First-principles data

monoclinic Pb2Cd2SSe3 (Cm), at 1.5 GPa | GLLB-SC | calculated VBM–CBM gap: 1.03 eV